Computed values

compound & space group & case & method & remark & Bader charge of the Bi atom (defect charge +1) [e] \\
\hline
ordered Mg0.5Zn0.5Se & P-4m2 & selenium-site bismuth, ordered phase of the alloy & r2SCAN+rVV10 & this charge state isn't settled & -0.43 \\